First-principles data

With r²SCAN+rVV10, we obtain for a B atom (in BCl2; bonded to 2 Cl, and to Si of the surface) of the adsorbed product of the step Si-H* + BCl3 → Si-BCl2* + HCl on dimerized (100) surface of Si<sub>0.5</sub>Ge<sub>0.5</sub> with (2×1) periodicity and one hydrogen atom adsorbed on each dimer atom (surface coverage 0.82 nm⁻²) (remark: one random arrangement of the alloy; the product may have lower forms) a d(B–Cl) of 1.75 Å, an adsorbate–substrate bond distance d(B–Si) of 2.00 Å and a Δz above the uppermost heavy atom of the adsorbate-free surface of 1.8 Å.